First-principles data

Calculations on H2* → 2 H* on O-precovered Rh(111) (7.9 O/nm²) (periodic surface cell of 1.01 square nanometres) with rev-vdW-DF2 (remark: this method missed its lab check on clean surfaces' barriers; the layer rearranges into a higher form than its reference, and a lower one may exist; the search may have missed a lower arrangement of the layer; getting through the layer probably has a higher barrier) yield a forward activation barrier from the adsorbed reactant of 0.23 eV, a reverse activation energy relative to the separately adsorbed products of 0.56 eV and a transition-state level on the energy profile, with the gas-phase reactant as zero of 0.16 eV. With rev-vdW-DF2, we obtain for cleavage of PtCl(CO)2* into PtCl(CO)* and CO* on PtSi(011) terminated by Si (axis convention b < a < c) (remark: this method missed its lab check; a bond is so stretched that an adsorbate may be little more than its pieces; the barrier may be too low, as DFT didn't follow the whole path) a forward activation barrier from the adsorbed reactant of 0.52 eV. With RPBE//rev-vdW-DF2, we obtain for the reaction Mo(N(CH3)2)2* → Mo(CH3NCH2)(N(CH3)2)* + H* on Mo(111) a forward activation barrier from the adsorbed reactant of 0.57 eV. Calculations on *COOH → *CO2 + *H over Ru(10-11) with RPBE//rev-vdW-DF2 yield a forward activation barrier from the adsorbed reactant of 0.79 eV. Calculations on the reaction Sc(MeCp)2* → Sc(cyclo[C(CH2)CHCHCHCH])(MeCp)* + H* on Sc/Si-terminated ScSi(010) (axes c < a < b) with rev-vdW-DF2 (remark: this method missed its lab check; the barrier may be too low, as DFT didn't follow the whole path) yield a forward activation barrier from the adsorbed reactant of 1.14 eV. With rev-vdW-DF2, we obtain for the surface reaction SiIN(C(CH3)(NCH(CH3)2))(CH(CH3)2)(ads) → iPr-amd(ads) + SiI(ads) on the Ni/Si termination of NiSi(111) (iPr-amd: N,N'-diisopropylacetamidinate) (remark: this method missed its lab check; the surface itself rearranges; the saddle has no imaginary mode on a rigid slab; the saddle is mainly another motion than the bond's breaking) a forward activation barrier from the adsorbed reactant of 0.27 eV. Calculations on the elementary step cyclo[CH2CH2CH2CH2CH]_ads → cyclo[CH2CH2CH2CHCH]_ads + H_ads at the Si-terminated CoSi2(111) surface with rev-vdW-DF2 (remark: this method missed its lab check) yield a forward activation barrier from the adsorbed reactant of 1.07 eV. With r2SCAN+rVV10//rev-vdW-DF2, we obtain for H transfer from adsorbed HCHO to the Mo/Si-terminated tetragonal MoSi2(110) surface to give HCO* and H* (remark: the same calculation in rev-vdW-DF2 missed its lab check) a forward activation barrier from the adsorbed reactant of 0.64 eV and a transition-state level on the energy profile, with the gas-phase reactant as zero of -1.55 eV. Calculations on the reaction Ir(CH2CHCH2)(CO)2* → Ir(CH2CHCH2)(CO)* + CO* on Al/Ir-terminated IrAl(110) with rev-vdW-DF2 (remark: this method missed its lab check) yield a forward activation barrier from the adsorbed reactant of 0.27 eV. With RPBE//rev-vdW-DF2, we obtain for the dissociation of adsorbed SiO into adsorbed O and adsorbed Si on the Si-terminated NbSi2(10-12) surface (remark: the surface itself rearranges) a forward activation barrier from the adsorbed reactant of 0.42 eV and a transition-state level on the energy profile, with the gas-phase reactant as zero of -1.70 eV. With optB88-vdW//rev-vdW-DF2, we obtain for formation of cyclo[C(CH)CHCHCHCH]* and H* from cyclo[C(CH2)CHCHCHCH]* on the Ir(111) facet (remark: the same calculation in rev-vdW-DF2 missed its lab check) a forward activation barrier from the adsorbed reactant of 1.21 eV and a transition-state level on the energy profile, with the gas-phase reactant as zero of -2.30 eV. With r2SCAN+rVV10//rev-vdW-DF2, we obtain for the reaction AlH2(N(CH3)2)* → AlH2* + N(CH3)2* on Al-terminated θ-CuAl2(001) (remark: the same calculation in rev-vdW-DF2 missed its lab check) a forward activation barrier from the adsorbed reactant of 1.11 eV and a transition-state level on the energy profile, with the gas-phase reactant as zero of -1.46 eV.